First-principles data

compound & symmetry & theory & remark & magnetization M [Bohr magnetons per atom] \\
\hline
AlCrO4F & R3m & r2SCAN+rVV10 & - & 0.00 \\
gallium niobium tungsten sulfide GaNbWS5 & P63mc & r2SCAN+rVV10 & the magnetic order is undecided & 0.05 \\
AgSbTe & P-3m1 & r2SCAN+rVV10 & - & 0.00 \\
Ag2InAs & F-43m & r2SCAN+rVV10 & - & 0.00 \\
manganese gold oxide Mn2Au2O5 & P-3m1 & r2SCAN+U & the magnetic order is undecided & 0.17 \\
InAsSe3 & Pnma & r2SCAN+rVV10 & - & 0.00 \\
tungsten copper silicide WCuSi & P2/c & r²SCAN & - & 0.00 \\
aluminum silicide AlSi3 & P-1 & r²SCAN & - & 0.00 \\
CuW2O6 & P4/mmm & r²SCAN & - & 0.00 \\
BaAu2(AsO4)2 & P-1 & r²SCAN & - & 0.00 \\
GaSi2Sb & P-421m & r2SCAN+rVV10 & - & 0.00 \\
CaMn2GeN4 & P3121 & r²SCAN & - & 0.00 \\
Ti3Cu3Sb4 & R-3m & r2SCAN+rVV10 & - & 0.00 \\
KBa2RuNb2O9 & P2/m & r²SCAN & - & 0.00 \\
cobalt rhodium zirconium telluride CoRhZrTe6 & P-31m & r2SCAN+rVV10 & - & 0.00 \\
GaAlTeS & R3m & r2SCAN+rVV10 & - & 0.00 \\
palladium silicide PdSi6 & R-3m & r²SCAN & - & 0.00 \\
chromium iridium silicide CrIrSi2 & P21/m & r²SCAN & - & 0.00 \\
Nb-Mo-Zn compound Nb2MoZn6 & P3m1 & r²SCAN & - & 0.00 \\
Nb2SiO5 & C2/m & r²SCAN & - & 0.00 \\
Mo-Co-Ni compound MoCo3Ni3 & P21/m & r²SCAN & the magnetic order is undecided & 0.79 \\
lutetium bismuth oxide LuBi3O6 & R-3 & HSE & - & 0.00 \\
gallium telluride Ga3Te2 & R-3m & r2SCAN+rVV10 & - & 0.00 \\
KNa2Sc2TiSe6 & P-1 & r²SCAN & the magnetic order is undecided & 0.08 \\